- MgTi₂Nb [P4/mmm, No. 123]: mTASK electronic density of states near the Fermi level (within about 0.2 eV) 1.039 states/eV per atom, average Fermi velocity 2.981 10⁵ m/s
- Pt₅In, (010) surface slab, ≈8-Å-thick layer, film plane {110} in the underlying cubic frame: HISS electronic density of states near the Fermi level (within about 0.2 eV) 0.587 states/eV per atom
- NbIr₂ [I4₁/amd, No. 141], (001)-oriented surface, 12.0 Å thick film: LDA (VWN) electronic density of states near the Fermi level (within about 0.2 eV) 0.744 states/eV per atom
- Cr4ZnC2P [P-6m2], (11-20) surface, 7.2 Å film: PBEsol electronic density of states near the Fermi level (within about 0.2 eV) 0.773 states/eV per atom, spin polarization P close to the Fermi level 5.44 %, largest on-site spin moment 1.861 μB
- BaMnN₃, (100) surface slab, thickness ≈ 8 Å, indices referred to the ordered cell: PBEsol electronic density of states near the Fermi level (within about 0.2 eV) 0.437 states/eV per atom
- Pd₂AuBi₄ [R-3m, No. 166], (10-11)-oriented surface, 11.8 Å thick film: HISS (remark: doubtful) electronic density of states near the Fermi level (within about 0.2 eV) 0.227 states/eV per atom
- ZrIn₂, (001) surface slab, about 14 Å thick, with aluminum in place of the outermost indium: r2SCAN electronic density of states near the Fermi level (within about 0.2 eV) 0.372 states/eV per atom
- TaNb₂Ge₆ [C222, No. 21], (001)-oriented surface, 13.5 Å thick film: PBEsol electronic density of states near the Fermi level (within about 0.2 eV) 0.651 states/eV per atom
- WFe₂Ni [I-4m2, No. 119], (100)-oriented surface, 5.4 Å thick film: SOGGA electronic density of states near the Fermi level (within about 0.2 eV) 1.207 states/eV per atom, spin polarization P close to the Fermi level -30.06 %, largest on-site spin moment 2.710 μB
- TiNbSi₄ [C2/m, No. 12], (100)-oriented surface, 20.4 Å thick film: r2SCAN electronic density of states near the Fermi level (within about 0.2 eV) 0.489 states/eV per atom
- Mg₂Zn₃Al₂ [C2/m, No. 12], (110)-oriented surface, 11.1 Å thick film: OFR2 electronic density of states near the Fermi level (within about 0.2 eV) 0.352 states/eV per atom
- Sr2PdZn [R3m]: r2SCAN+SOC electronic density of states near the Fermi level (within about 0.2 eV) 0.585 states/eV per atom
- SrMgGa₄ [P-6m2, No. 187]: HSE06 electronic density of states near the Fermi level (within about 0.2 eV) 0.228 states/eV per atom
- V2Ru, (0001) film, about 13 Å thick ({111} on the underlying cubic axes), with Nb for the outermost V: r2SCAN electronic density of states near the Fermi level (within about 0.2 eV) 0.802 states/eV per atom
- Ta₂W₂MoS₁₀ [Cm, No. 8], 2D sheet, 2-layer-thick film: r2SCAN+D3(BJ) electronic density of states near the Fermi level (within about 0.2 eV) 0.239 states/eV per atom
- Ni3Cu [Imm2], (100) surface, 4.9 Å film: PBEsol electronic density of states near the Fermi level (within about 0.2 eV) 1.702 states/eV per atom, spin polarization P close to the Fermi level -75.78 %, largest on-site spin moment 0.692 μB